Simulation summary

Compound; Space group; System; Functional; Result
silver aluminum oxide AgAlO2; P6_3/mmc, no. 194; at 300 K; DFT (r2SCAN); "median phonon MFP for thermal transport 44 nm; median velocity of the phonons responsible for heat conduction 5.1 km/s; median phonon lifetime (heat-carrying modes) 12 ps"
hexagonal BN; -; at 300 K; r2SCAN+rVV10; "median phonon group velocity (heat-carrying modes, κ_max direction) 9.7 km/s; median τ of heat-carrying phonons along the κ_max direction 6.5 ps"
ZnInGaTe2Se2; P1; -; HSE06 + spin-orbit coupling; S_undoped(900 K) with DOS scattering -957 μV K⁻¹
PdPt2F9; C2; -; r2SCAN and PBEsol+U; "elastic constant C44 6.8 GPa; elastic constant C55 42.6 GPa; elastic constant C66 16.2 GPa; elastic constant C15 22.4 GPa; elastic constant C25 -8.3 GPa; elastic constant C35 9.0 GPa"